Within PBE0-D3(BJ), the gas-phase reaction InH2I → InH + HI (remark: not checked against measurements) is found to have a ΔH(298 K) of reaction of 154.5 kJ/mol and an entropy of reaction, ΔS_rxn (T = 298 K, P = 1 bar) of 119 J/(mol K).
The reaction Cl(surface) + HF(g) → F(surface) + HCl(g) on Si(100)-(2×1), with one Cl on each dimer atom, after replacing 3.4 Cl per nm² by F (1.18 nm² cell) was studied in r2SCAN+rVV10 (remark: this method missed its lab check on metals), where its mean ΔE_rxn from zero up to this coverage equals -0.18 eV and its incremental reaction energy, averaged from 1.7 per nm² up to this coverage equals -0.18 eV.
Within RPBE, substitutional Si on the Fe site at the 1/2⟨111⟩ screw dislocation in iron (Im-3m) (1/2⟨111⟩ dislocation, line along ⟨111⟩, one defect every 7.4 Å along the dislocation) is found to have a Si nearest-neighbour distance in bulk of 2.48 Å and a Löwdin charge of Si in the bulk of -0.70 e.
P at the Ir(111)/TiN(111) coincidence interface with N-terminated TiN (preferred site, area per solute 1.02 nm², surface cell ratio 16:13, relative rotation 13.9°, residual TiN strain 0.8% / 0.8%) was studied in r²SCAN (remark: an idealized interface, with no sites tried inside the TiN), where its shortest P-N distance from the solute equals 1.66 Å, its shortest P-Ir distance from the solute equals 2.22 Å, its Bader partial charge of the P impurity atom equals 1.19 e and its site volume of the P solute from Voronoi tessellation equals 14.5 Å^3.
Within PBEsol on r2SCAN geometries, the I2 stacking fault on (0001) in a random wurtzite Al0.917Y0.083N alloy (neglecting segregation) (remark: the same calculation in r2SCAN missed its lab check) is found to have a fault energy of 263 mJ/m².
A Mo atom (bonded to 6 C) of intact adsorbed Mo(CO)6 on clean monoclinic HfO2(-111) slab (at a coverage of 0.76/nm²) was studied in r2SCAN+rVV10, where its smallest bond length d(Mo–C) equals 1.99 Å, its Mo-C bond length (max) equals 2.20 Å and its height relative to the topmost heavy atom of the surface before adsorption equals 2.8 Å.
Al/Co-terminated CoAl(110) with one outermost Al atom replaced by Sn was studied in RPBE on rescaled rev-vdW-DF2 geometries (remark: the same calculation in rev-vdW-DF2 missed its lab check on pure metals; run without spin, though it may be magnetic), where its ΔE_sub for host + α-Sn(s) → Sn-substituted host + Al(s) equals 0.00 eV and its E_seg (vs. equivalent site 4.1 Å deep, negative when this site is preferred) equals -1.97 eV.
CsCl-type RuSi(110) with a flat, clean surface (primitive surface cell) was studied in r2SCAN + Boltzmann transport (remark: this method missed its lab check on pure metals), where its non-specularity 1 − p of electron scattering (0 if specular) equals 0.272, its excess resistivity × film thickness per surface, thick-film limit, mean over current directions equals 8.92 μΩ cm nm, its Δρ·d per surface, thick-film limit, I ∥ [001] equals 4.24 μΩ cm nm, its Δρ·d per surface, thick-film limit, I ∥ [1-10] equals 13.60 μΩ cm nm, its diffuse scattering fraction 1 - p before relaxation (0 for specular scattering) equals 0.352 and its (ρ − ρ_bulk)·d per surface of a thick film in the fully diffuse limit equals 32.80 μΩ cm nm.
Within PBE0-D3(BJ)/SMD//B3LYP-D4, the aqueous cleavage of the Si-Ge bond of Si(OSiH3)2(GeH3)-GeH3 (a cluster model of SiGe under its native oxide) by HF2⁻ (3 further explicit waters, etchant at 1 mol/L, associative path) (remark: this method missed its lab check) is found to have a G_rel of the reactant complex (RC) at 25 °C, with the infinitely separated reactants set to zero of 32.5 kJ/mol, a ΔG of TS1 for Si-F bond formation at 25 °C with respect to the separate reactants of 52.0 kJ/mol, a relative Gibbs energy of intermediate 1 (adduct, 25 °C, separated reactants = 0) of 42.4 kJ/mol, a G(TS2) − G(separated reactants) for the Si–Ge bond-breaking step at 25 °C of 50.4 kJ/mol, a relative free energy of the bond-cleaved second intermediate bearing a new group on its center (25 °C, sum of isolated reactants set to zero) of 32.4 kJ/mol and a TS3 free energy referenced to the free reactants (H transfer, 25 °C) of 55.3 kJ/mol.
Within HSE, Hf_{Y} in cubic yttria (Ia-3) (ground-state structure at each charge state q) (remark: the supercell may bias an open shell's anisotropy; not checked against measurements) is found to have a biaxial strain coefficient of the defect formation energy ((001) plane, tensile positive), lowest value over all orientations, charge state 0 of 41 meV/%, a maximum dE_f/dε over defect orientations for biaxial tensile strain in the (001) plane, charge state 0 of 51 meV/%, a lowest slope of formation energy vs. tensile strain among defect orientations, uniaxial stress along [110], charge 0 of -2 meV/% and a maximum ∂E_form/∂ε over orientations, uniaxial tension along [110] with lateral relaxation, charge state 0 of 41 meV/%.
Te on Mo's site at the top of the slip by 1/2[11-1] on (112) in Mo (Im-3m) was studied in RPBE on r2SCAN geometries (remark: not checked against measurements), where its E_seg at the site nearest the fault plane, negative for binding equals -1.137 eV.
gaseous Ni(MeCp)(allyl) (name: (allyl)(methylcyclopentadienyl)nickel) was studied in ωB97M-V without VV10//ωB97X-D3(BJ), where its molecular dipole moment equals 0.58 D.
Within ωB97M(2)//PBE0-D3(BJ), the gas-phase reaction SnMe3(SiH3) → SnMe3 + SiH3 is found to have a bond dissociation energy at 298 K (as an enthalpy) of 283.6 kJ/mol.
Within rev-vdW-DF2, Ni(CH3CH(CH3)NCHCHNC(CH3)CH3)(iPr-dad) adsorbed on Ni(111) (iPr-dad: 1,4-diisopropyl-1,4-diazabutadiene) is found to have an adsorbate net charge from Bader charge analysis of -0.80 e, an adsorption-induced work function shift Δφ for a surface area of 1.32 nm² per adsorbate of -2.03 eV and a largest harmonic frequency of the adsorbed species of 3057 cm^-1.
Li/Si co-substituted wurtzite AlN with cation-site fractions of 8.33% Li and 16.7% Si (σ = 0, monodomain, single SQS configuration, Al36Si8Li4N48) was studied in HSE (remark: the same calculation in r2SCAN+rVV10 missed its lab check), where its piezoelectric charge coefficient (d33) equals 4.9 pm/V, its piezoelectric charge coefficient (d31) equals -2.0 pm/V, its piezoelectric charge coefficient (d15) equals -2.6 pm/V and its effective d33,f of a film clamped by its substrate, along c equals 3.81 pm/V.
the reaction SiFClI(g) + e⁻ → SiFI⁻(g) + Cl(g) was studied in ωB97M-V//ωB97X-D3(BJ) (remark: not checked against measurements), where its thermochemical threshold at 0 K equals 1.65 eV.
A Zn atom (bonded to 4 O and 1 H; to 4 O without the defect; 2.10 Å from the defect) at interstitial H (charge -1; as H on metal; nearest metals In at 1.8 Å, Zn at 2.1 Å, In at 2.8 Å, Ga at 3.1 Å and Zn at 3.3 Å) in melt-quenched amorphous InGaZnO4 (quench rate 270 K/ps) was studied in HSE06 on r2SCAN geometries (remark: such values missed their lab check; a learned potential made the glass; usually not the lowest form at this charge; includes a lasting rearrangement of the glass; the sign means little, as η is near 1), where its C_Q (e²qQ/h) of ⁶⁷Zn equals -25.6 MHz.
Within PBEsol (partly with r2SCAN force constants) + T-matrix and Boltzmann transport, Mg_{i} in zinc-blende GeSi (F-43m) (ordered model, q = +2, n_def = 1×10²⁰ cm⁻³, without phonon-carrier scattering) (remark: the same calculation in r2SCAN missed its lab check on dopants that give free carriers; the real, disordered material conducts heat much less well) is found to have a mean phonon-defect scattering rate τ⁻¹ at 0.5 THz from the force-constant perturbation V_K alone of 0.0021 ns⁻¹, a mean phonon-defect scattering rate τ⁻¹ at 1 THz from the force-constant perturbation V_K alone of 0.042 ns⁻¹, a mean phonon-defect scattering rate τ⁻¹ at 1.5 THz from the force-constant perturbation V_K alone of 0.32 ns⁻¹, a mean phonon-defect scattering rate τ⁻¹ at 2 THz from the force-constant perturbation V_K alone of 2.7 ns⁻¹, a mean phonon-defect scattering rate τ⁻¹ at 3 THz from the force-constant perturbation V_K alone of 50 ns⁻¹ and a mean phonon-defect scattering rate τ⁻¹ at 4 THz from the force-constant perturbation V_K alone of 70 ns⁻¹.
Within DLPNO-CCSD(T)/CBS//B3LYP-D4 plus ωB97M-V/SMD solvation, the Si–Sn oxidation reaction between HO2⁻ and the SiH2(OH)–SnH3 molecular cluster model of SiGeSn in aqueous solution (stepwise oxidative pathway, 1 M etchant, 3 added explicit waters) (remark: this method missed its lab check) is found to have a largest free energy barrier at 25 °C measured from the reactants or any preceding minimum of 36.7 kJ/mol and a log₁₀(k_TST/s⁻¹) per bond (25 °C, [etchant] = 1 M) of 6.4.
Within PBEsol on rescaled r2SCAN geometries, a free-standing 2.39 nm thick (0001) film of MoP (P-6m2) (15 atomic layers, both faces Mo-terminated) is found to have a density of states at the Fermi level of 0.536 states/(eV atom).
Within ωB97M-V//ωB97X-D3(BJ), the gas-phase dissociation c-C5HF7⁻ → C5F7⁻ (SMILES FC1=[C]C(F)(F)C(F)(F)C1(F)F) + H (parent molecule: 1,3,3,4,4,5,5-heptafluorocyclopentene) (remark: not checked against measurements) is found to have a dissociation energy at 0 K of 2.20 eV.
the P21/c phase of Hf0.5Zr0.5O2 (in-plane lattice fixed to the polar phase's (001) plane at +3% biaxial strain, most stable orientation of this phase, one Hf16Zr16O64 special quasirandom structure) was studied in DFT-LDA (remark: not checked against measurements), where its average clamped static dielectric constant equals 18.7, its ε_r,⊥ (static, clamped), long axis and twofold axis in the film's plane equals 20.9, its ⟨ε_∞⟩ equals 5.12, its smallest principal value of ε_r^S (static) equals 15.9, its middle eigenvalue of the static dielectric tensor at fixed strain equals 19.4 and its highest principal static relative permittivity at constant strain equals 21.0.
Within DFT-LDA, wurtzite GaN with Sc on 50% of the cation sites ((0001) film at +1% biaxial strain, one quasi-random Ga24Sc24N48 cell, single domain) (remark: not checked against measurements) is found to have a piezoelectric coefficient e33 of 3.62 C/m2, a piezoelectric coefficient e31 of -0.70 C/m2, a piezoelectric coefficient e15 of -0.16 C/m2 and an effective e31 of a clamped film of -4.56 C/m2.
Within r²SCAN, R3m InGaZnO4 with Al substituted for 4% of the Zn atoms (4.9×10²⁰ cm⁻³) (crystal with Ga and Zn in separate layers, periodic array of neutral dopants, at the undoped r2SCAN lattice, site symmetry 3m) (remark: not checked against measurements) is found to have a mean NN distance d_NN of Al of 1.809 Å, a shortest bond length around Al of 1.808 Å, a longest Al nearest-neighbor bond length of 1.812 Å, an off-site displacement of the aluminum atom of 0.01 Å and a mean undoped-host bond length at the substitution site of 1.987 Å.
Within a collision-limit estimate on PBE0-D3(BJ), the gas-phase reaction HfCl3(OAc) → HfCl3 + OAc (remark: not checked against measurements) is found to have an upper limit of log10 k∞ (k∞ in s⁻¹) at 200 °C of -38.3, an upper limit of log10 k∞ (k∞ in s⁻¹) at 300 °C of -28.2 and an upper limit of log10 k∞ (k∞ in s⁻¹) at 400 °C of -21.2.
The reaction O-H* + HfCp2Cl2 → O-Hf(C5H5)Cl2* + CpH (HfCp2Cl2 = dichlorobis(cyclopentadienyl)hafnium) on hydroxylated m-ZrO2(-111) surface (4.5 bridging OH/nm²) (in-plane cell area 1.33 nm², pressure of the gas 10 Pa) was studied in transition-state theory on rev-vdW-DF2//r2SCAN+rVV10 (remark: this method missed its lab check on sticking probabilities; a higher saddle may lie on the way; a lower path may exist; other bonds change too; with estimated vibrations), where its base-10 logarithm of the reverse rate coefficient in s⁻¹ at 250 °C equals 9.1 and its log10 of the reactive sticking coefficient at 250 °C equals -4.8.
the gas-phase protolysis Ir(EtCp)(chd) + N2H4 → Ir(NH2NH)(chd) + EtCpH (EtCpH: 1-ethylcyclopentadiene, chd: 1,3-cyclohexadiene) was studied in ωB97M-V//ωB97X-D3(BJ) (remark: this method missed its lab check on activation energies; the saddle lies below the separated products), where its Δ‡H at 298 K (singlet PES, referenced to separated reactants) equals 162.8 kJ/mol.
Within ωB97M(2)//PBE0-D3(BJ), the gas-phase reaction ZrBr4 + H2S → ZrBr3(SH) + HBr (remark: not checked against measurements; the barrier from the reactants' complex may be much higher) is found to have a one-step enthalpic barrier at 298 K, measured from the isolated reactants of 70.9 kJ/mol.
Within scalar-relativistic Hartree-Fock, an isolated system of one neutral iodine atom and one neutral osmium atom (zero of energy at infinitely separated atoms, lowest electronic state obtained) (remark: not checked against measurements; lacks spin-orbit coupling, which matters here) is found to have an interaction potential at an internuclear distance of 1.2 Å of 141.5 eV, an interaction potential at an internuclear distance of 1.3 Å of 93.84 eV, an interaction potential at an internuclear distance of 1.4 Å of 62.60 eV, an interaction potential at an internuclear distance of 1.5 Å of 40.95 eV, an interaction potential at an internuclear distance of 1.6 Å of 26.55 eV and an interaction potential at an internuclear distance of 1.8 Å of 10.58 eV.
AlN, layered hexagonal, buckling suppressed by constraint, Hf dopant on 18.8% and compensating V_cation on 6.25% of cation sites (fully relaxed, single Al36Hf9N48 SQS) was studied in GGA-PBEsol (remark: not checked against measurements), where its a-axis length equals 3.387 Å and its c lattice parameter equals 4.270 Å.
Within r2SCAN ΔSCF on r2SCAN+rVV10 geometries, an O atom (bonded to C and Si of the surface) of reacted atomic O (turned into CH3O (with CH3 from the slab, on Si)) on a-SiO2 with CH3 bonded to surface Si at 4.1 groups/nm² (at a coverage of 0.69/nm²) (remark: its lab check passed, but had no case like this; one small patch, and a learned potential made the glass; other products may be lower) is found to have a binding energy E_b of the oxygen 1s level with respect to the vacuum level of the surface without adsorbates (calibrated to one measured line) of 537.27 eV, an O 1s core-level shift with respect to the substrate line of -0.07 eV, an O 1s XPS shift due to initial-state effects, measured from the substrate's own peak of -0.29 eV and an O 1s final-state shift vs. the substrate line of 0.22 eV.
Within r²SCAN, an O atom (bonded to 3 In; 2.76 Å from the defect) at an O vacancy (charge +2; the missing O was bonded to 3 In and 1 Zn; nearest metals In at 2.5 Å, In at 2.5 Å, In at 2.6 Å, Zn at 2.7 Å and In at 3.3 Å) in amorphous In-Ga-Zn oxide (In:Ga:Zn = 10:1:1) (remark: not checked against measurements; a learned potential made the glass; without the cell's charged background, about 0.2 eV higher per unit of positive charge; with the core hole its sign may differ) is found to have an O 1s XPS binding energy shift (initial-state approximation) referenced to the mean of all O sites in the defect-free film of -0.09 eV and an O 1s BE shift (initial state only, same atom, defective minus pristine) of 0.31 eV.